{"compound": "LiGeNbO5", "space_group": "Pnma", "system": "electrons", "method": "HSE06 + spin-orbit coupling", "thermoelectric power (TEP) at 900 K with doping of 1e+18 per cubic centimetre [μV/K]": -799, "thermoelectric power (TEP) at 900 K with doping of 1e+19 per cubic centimetre [μV/K]": -601, "thermoelectric power (TEP) at 900 K with doping of 1e+20 per cubic centimetre [μV/K]": -403, "thermoelectric power (TEP) at 900 K with doping of 1e+21 per cubic centimetre [μV/K]": -210}
{"compound": "BaCa6V4O17", "space_group": "R-3m", "system": "holes", "method": "HSE06 + spin-orbit coupling", "remark": "The holes are so heavy that they may hop rather than move in bands, which the calculation assumes", "thermoelectric power (TEP) at 900 K with doping of 1e+18 per cubic centimetre [μV/K]": 794, "thermoelectric power (TEP) at 900 K with doping of 1e+19 per cubic centimetre [μV/K]": 596, "thermoelectric power (TEP) at 900 K with doping of 1e+20 per cubic centimetre [μV/K]": 397, "thermoelectric power (TEP) at 900 K with doping of 1e+21 per cubic centimetre [μV/K]": 192}
{"compound": "CdGeAsP", "space_group": "I212121", "system": "electrons", "method": "r2SCAN + spin-orbit coupling", "remark": "The undoped crystal's own electrons and holes change the coefficient by 10 μV/K or more up to 10¹⁸ per cm³ at 900 K, and the second set's often at heavier doping and lower temperature too. Those values hang on the gap, and on giving electrons and holes the same relaxation time. r2SCAN usually makes a gap too narrow. HSE06 gives these bands a gap of 1.07 eV", "thermoelectric power (TEP) at 900 K with doping of 1e+18 per cubic centimetre [μV/K]": -305, "thermoelectric power (TEP) at 900 K with doping of 1e+19 per cubic centimetre [μV/K]": -166, "thermoelectric power (TEP) at 900 K with doping of 1e+20 per cubic centimetre [μV/K]": -148}
{"compound": "Sc6WO12", "space_group": "R-3", "system": "holes", "method": "r2SCAN + spin-orbit coupling", "thermoelectric power (TEP) at 900 K with doping of 1e+18 per cubic centimetre [μV/K]": 836, "thermoelectric power (TEP) at 900 K with doping of 1e+19 per cubic centimetre [μV/K]": 638, "thermoelectric power (TEP) at 900 K with doping of 1e+20 per cubic centimetre [μV/K]": 440, "thermoelectric power (TEP) at 900 K with doping of 1e+21 per cubic centimetre [μV/K]": 245}
{"compound": "Zr3GeO8", "space_group": "I-42m", "system": "holes", "method": "HSE06 + spin-orbit coupling", "thermoelectric power (TEP) at 900 K with doping of 1e+18 per cubic centimetre [μV/K]": 850, "thermoelectric power (TEP) at 900 K with doping of 1e+19 per cubic centimetre [μV/K]": 652, "thermoelectric power (TEP) at 900 K with doping of 1e+20 per cubic centimetre [μV/K]": 454, "thermoelectric power (TEP) at 900 K with doping of 1e+21 per cubic centimetre [μV/K]": 259}
{"compound": "Ca5Ge3", "space_group": "I4/mcm", "system": "electrons", "method": "r2SCAN + spin-orbit coupling", "remark": "The undoped crystal's own electrons and holes change the coefficient by 10 μV/K or more up to 10²⁰ per cm³ at 300 K, up to 10²⁰ at 600 K and up to 10²⁰ at 900 K, and the second set's often at heavier doping and lower temperature too. Those values hang on the overlap, and on giving electrons and holes the same relaxation time. r2SCAN can close a real gap. HSE06 gives these bands no gap", "thermoelectric power (TEP) at 900 K with doping of 1e+18 per cubic centimetre [μV/K]": -45, "thermoelectric power (TEP) at 900 K with doping of 1e+19 per cubic centimetre [μV/K]": -46, "thermoelectric power (TEP) at 900 K with doping of 1e+20 per cubic centimetre [μV/K]": -50, "thermoelectric power (TEP) at 900 K with doping of 1e+21 per cubic centimetre [μV/K]": -63}
{"compound": "IrSbTe", "space_group": "P213", "system": "electrons", "method": "r2SCAN + spin-orbit coupling", "remark": "The undoped crystal's own electrons and holes change the coefficient by 10 μV/K or more up to 10¹⁹ per cm³ at 900 K, and the second set's often at heavier doping and lower temperature too. Those values hang on the gap, and on giving electrons and holes the same relaxation time. r2SCAN usually makes a gap too narrow. HSE06 gives these bands a gap of 1.22 eV", "thermoelectric power (TEP) at 900 K with doping of 1e+18 per cubic centimetre [μV/K]": -150, "thermoelectric power (TEP) at 900 K with doping of 1e+19 per cubic centimetre [μV/K]": -447, "thermoelectric power (TEP) at 900 K with doping of 1e+20 per cubic centimetre [μV/K]": -275, "thermoelectric power (TEP) at 900 K with doping of 1e+21 per cubic centimetre [μV/K]": -151}
{"compound": "Ba2Bi2O5", "space_group": "P4/mmm", "system": "holes", "method": "HSE06 + spin-orbit coupling", "thermoelectric power (TEP) at 900 K with doping of 1e+18 per cubic centimetre [μV/K]": -38, "thermoelectric power (TEP) at 900 K with doping of 1e+19 per cubic centimetre [μV/K]": -35, "thermoelectric power (TEP) at 900 K with doping of 1e+20 per cubic centimetre [μV/K]": 3}